Within hybrid DFT (HSE06), a complex of a Mg substitutional on Ga and a Mg substitutional on Ga in hexagonal GaN (charge -1, spin 1/2, about Cs symmetry, nucleus: N with 3 Ga at 1.91 to 1.92 Å and 1 Mg at 2.06 Å, 3.2 Å from the atom with the most spin) is found to have a ¹⁴N isotropic hyperfine coupling constant of 5.28 MHz, an axial part b of the ¹⁴N hyperfine interaction (A∥ = a_iso + 2b) of 3.69 MHz, an e²Qq/h (¹⁴N) of -1.41 MHz, an EFG asymmetry parameter η of 0.22, an atomic spin population (Voronoi partitioning) of 0.068 electrons and a local s-channel spin population (PAW-sphere projection) of 0.003 electrons. Ti on Al's site next to interstitial H in wurtzite AlN in P63mc (charge +1, spin 1/2, about Cs symmetry, nucleus: N with 3 Al at 1.88 to 1.89 Å and 1 Ti at 2.07 Å, 2.07 Å from the atom with the most spin) was studied in r2SCAN on HSE06 geometries (remark: this charge is never the stable one; in a test radical the isotropic part was over 25% off the all-electron value), where its ¹⁴N isotropic hyperfine coupling constant equals -1.44 MHz and its axial part b of the ¹⁴N hyperfine interaction (A∥ = a_iso + 2b) equals 1.53 MHz. A Ni substitutional on B in c-BN (charge -1, spin 1, about Cs symmetry, nucleus: N with 3 B at 1.49 to 1.51 Å and 1 Ni at 1.81 Å, 1.81 Å from the atom with the most spin) was studied in hybrid DFT (HSE06), where its ¹⁴N isotropic hyperfine coupling constant equals 4.38 MHz, its axial part b of the ¹⁴N hyperfine interaction (A∥ = a_iso + 2b) equals 2.80 MHz, its e²Qq/h (¹⁴N) equals -1.83 MHz, its EFG asymmetry parameter η equals 0.11, its atomic spin population (Voronoi partitioning) equals 0.086 electrons and its local s-channel spin population (PAW-sphere projection) equals 0.004 electrons.